{"compound": "TaSi2C3", "space_group": "I-4m2", "system": "neutral vacant silicon site, 30-atom host supercell", "method": "r2SCAN", "mean outward shift of the defect site's first shell of neighbours [Å]": 0.287, "largest shift of a host atom [Å]": 0.406}